With r2SCAN, we obtain for CsSb (P2₁/c) an average of the 9 shortest interatomic distances from the Cs site of 4.081 Å.